Calculated properties

Ba1 Co8 Ru1 Si4 (I4/mcm) / r2SCAN / G-modulus: 62 GPa / Young's modulus: 166 GPa
KAg5Te3 (P42/mnm) / r2SCAN+rVV10 / G-modulus: 12 GPa / Young's modulus: 33 GPa
Al8 Mn3 Nb1 (Pmmm) / r2SCAN / G-modulus: 68 GPa / Young's modulus: 167 GPa
B1 Ni1 V1 (Pnma) / r2SCAN / G-modulus: 179 GPa / Young's modulus: 443 GPa
Al1 Mn3 Nb2 (P63/mmc) / r2SCAN+rVV10 / G-modulus: 107 GPa / Young's modulus: 247 GPa
Al1 Fe1 O3 (C2/m) / r2SCAN+U / G-modulus: 71 GPa / Young's modulus: 188 GPa
Au1 Sb1 Sr1 (P-6m2) / r2SCAN+rVV10 / G-modulus: 28 GPa / Young's modulus: 73 GPa
Ge1 Mg1 O3 (P63/mmc) / r2SCAN / G-modulus: 73 GPa / Young's modulus: 191 GPa
Co5 Ni1 (P-62m) / r2SCAN / G-modulus: 88 GPa / Young's modulus: 234 GPa
Po1 Sn1 (Fm-3m) / r2SCAN+rVV10 / G-modulus: 29 GPa / Young's modulus: 73 GPa
NiAl2Cl8 (C2/c) / r2SCAN+U+rVV10 / G-modulus: 8 GPa / Young's modulus: 19 GPa
CaNb2O4 (Pbcm) / r2SCAN / G-modulus: 74 GPa / Young's modulus: 193 GPa
Fe8 In4 O24 Sr1 V2 (P-3m1) / r2SCAN+U / G-modulus: 60 GPa / Young's modulus: 159 GPa
C1 Mn3 W1 (Pm-3m) / r2SCAN / G-modulus: 157 GPa / Young's modulus: 384 GPa
Cr1 S3 Th1 (Pnma) / r2SCAN+rVV10 / G-modulus: 41 GPa / Young's modulus: 105 GPa
Ti3MnFe2N (F-43m) / r2SCAN / G-modulus: 110 GPa / Young's modulus: 270 GPa
Ti2N2S (P-3m1) / r2SCAN / G-modulus: 87 GPa / Young's modulus: 225 GPa
hexagonal CoO / r2SCAN+U / G-modulus: 35 GPa / Young's modulus: 96 GPa; vs experiment: CoO (Fm-3m): Young's modulus = 191 GPa (polycrystal, 298 K); CoO (cubic, Fm-3m): shear modulus = 71.3 GPa (single crystal, 298 K, Hill average from single-crystal moduli)
Ta2Re2OsIn (P-3m1) / r2SCAN / G-modulus: 123 GPa / Young's modulus: 320 GPa
Cr1 Fe6 Ge2 W3 (P3m1) / r2SCAN / G-modulus: 117 GPa / Young's modulus: 298 GPa
As2 Ba8 Cr4 Hf5 O20 Sc2 V2 (P4/mmm) / r2SCAN / G-modulus: 80 GPa / Young's modulus: 198 GPa
Mg1 Se1 (I-43m) / r2SCAN+rVV10 / G-modulus: 7 GPa / Young's modulus: 19 GPa
Co1 Ga6 La2 (Fm-3m) / r2SCAN / G-modulus: 43 GPa / Young's modulus: 108 GPa
C1 Ca1 O3 (P21/c) / PBEsol / G-modulus: 51 GPa / Young's modulus: 132 GPa; vs experiment: C1 Ca1 O3 (calcite, R-3c): shear modulus = 30.7 GPa, Young's modulus = 84 GPa (polycrystal, quasi-isotropic average)